Calculated properties

| crystal | space group | case | method | remark | result |
|---|---|---|---|---|---|
| TiVRh₂ | P4/mmm | - | DFT-r2SCAN | - | lattice constant a 2.826 Å; lattice constant c 3.535 Å; density 8.960 g/cm³; mean distance to the nearest neighbour 2.668 Å; mean distance from Ti to its 12 nearest neighbours 2.720 Å; mean distance from V to its 12 nearest neighbours 2.720 Å |
| Hf5NbRh4 | P4/mmm | - | DFT-PBEsol | - | volume 17.3 Å³/atom |
| SnGe₂Si₃N₈ | R3̄m | phosphorus replacing nitrogen (P_N) (next to 1 Ge and 3 Si), 1/16 substitution | AM05 | doubtful: it includes the strain energy of another functional's geometry | substitution energy 2.77 eV |
| (101) CuInSn surface | P4₂/mmc | 14.6 Å thick film | DFT-HSE06 | doubtful | density of states within about 0.2 eV of the Fermi level 0.316 states/eV per atom |
| Cd₂SnGeP₂As₂ | C2 | - | MACE-MPA-0 (machine-learned potential) | - | transverse speed of sound in a polycrystal 1.951 km/s; elastic Debye temperature 220.1 K |
| SrHf2N3 | Immm | neutral Sr vacancy, 30-atom cell, from the pure elements | DFT-HSE06 | doubtful: it includes the strain energy of another functional's geometry | formation energy 1.07 eV |
| GaAl2P2Sb | I-4m2 | (100) surface, 4.0 Å film | DFT-r2SCAN | - | mean distance to the nearest neighbour 2.338 Å; distance between the film's outermost nuclei 5.468 Å; shortest distance between two atoms 2.270 Å |
| AlHfNbO6 | P42nm | neutral Nb-on-Hf antisite, 36-atom cell | DFT-HSE06 | - | mean outward shift of the defect site's first shell of neighbours -0.060 Å; largest shift of a host atom 0.134 Å |
| (010) K₂PdF₃Br surface | Amm2 | 9.9 Å thick film | GAM | - | electron affinity 3.99 eV |
| (112̄0) Zr₂NiAsP surface | P6₃/mmc | 3.8 Å thick film | DFT-HSE06 | - | work function 4.08 eV |
| FeAuZn | P4/nmm | - | HSE12s | - | density of states within about 0.2 eV of the Fermi level 0.308 states/eV per atom; spin polarisation near the Fermi level -27.75 %; largest spin moment on one atom 3.251 μB |
| BaTaNb3O6 | I4/mmm | - | TM | - | density of states within about 0.4 eV of the Fermi level 0.246 states/eV per atom |
| (101̄0) Hf₂AlB₆ surface | P6/mmm | 4.6 Å thick film | DFT-r2SCAN | - | density of states within about 0.2 eV of the Fermi level 0.395 states/eV per atom |
| La₃Cu₄Al₄ | I4̄2m | nickel replacing copper (Ni_Cu), 1/12 substitution | DFT-HSE06 | - | substitution energy -0.25 eV |
| wurtzite ZnS | - | boron atom occupying a zinc lattice site, 1 out of 18 | HSE12s | doubtful | net spin moment of the cell 0.250 μB; largest spin moment on one atom 0.029 μB |
| Ru₃PtGeSi₃ | - | (110)-oriented slab, thickness ~11 Å, V replacing the outermost Si atoms | DFT-r2SCAN | - | magnetic moment 0.16 μB/atom |
| AgBi₃O₄Br₂ | Amm2 | lead replacing bismuth (Pb_Bi) (site 2 of 3), 1/9 substitution | PBEsol+D3(BJ) | doubtful: it includes the strain energy of another functional's geometry | substitution energy 1.01 eV |
| (001) Co₅Ni₂ surface | C2/m | 10.8 Å thick film | DFT-r2SCAN | - | work function 4.23 eV |
| Pb6S2SeTe3 | C2 | - | DFT-HSE06 | - | computed widest gap near the Fermi level 0.945 eV; computed gap between filled and empty levels 0.945 eV |
| HfTi2AlN | Cmcm | neutral B interstitial, 30-atom cell, from the pure elements | PET-OMat-S (machine-learned potential) | - | formation energy 0.68 eV |
| (100) LaNiRuGe₂ surface | I4̄m2 | 10.2 Å thick film | optB88-vdW | doubtful: it includes the strain energy of another functional's geometry | surface energy 1.54 J/m2 |
| A15 Mo₃Pt | - | lead replacing platinum (Pb_Pt), 1/8 substitution | DFT-r2SCAN | - | lattice constant a 5.007 Å; mean distance from the doped site to its 12 nearest neighbours 2.859 Å; change in volume per atom 1.335 % |
| SnGeSi₁₀ | P3m1 | - | HISS | - | computed widest gap near the Fermi level 0.644 eV; computed gap between filled and empty levels 0.644 eV |
| TiSnS₄ | P222₁ | aluminum replacing tin (Al_Sn), 1/4 substitution | DD-RSH-CAM | - | computed gap between filled and empty levels 1.692 eV; net spin moment of the cell 1 μB; largest spin moment on one atom 0.321 μB |